Calculated properties

## PbLaBiO₆ (space group P312)
r2SCAN+rVV10 results
V/N: 15.5 Å^3/atom

## ThW2Si2C (space group P4/mmm)
r²SCAN results
net magnetic moment μ: 0.00 μ_B/atom

## BaIr₂Ge₂ (space group I4/mmm)
r²SCAN results
E_f: -0.70 eV atom⁻¹

## TiOBr (space group Pmmn)
HSE06+D3 results
computed smallest valence-to-conduction band separation at the same k-point: 2.08 eV
density: 4.40 g/cm^3
formation energy with respect to competing phases: -28 meV/atom
expt.: TiOBr (orthorhombic, Pmmn): density 4.24 g/cm³ (X-ray diffraction)

## vacancy–P in 3 µm of silicon, doped to 1.2e15 cm⁻³
VASP (PBE, one k-point) results
first defect level relative to the VBM: 0.628 eV
trap depth Ec − Et of the last level: 0.179 eV
log10(J_dark): -11.8 A/cm²

## Na₂SnSe₂ (space group Pnma)
r2SCAN+rVV10 results
net magnetic moment μ: 0.00 μ_B/atom

## half-Heusler ScRhTe
r2SCAN+D4 results
density: 7.48 g/cm^3
formation energy with respect to competing phases: -82 meV/atom

## Hf₂Br₆Cl (space group C2/m)
vdW-DF-cx results
computed VBM–CBM gap: 0.21 eV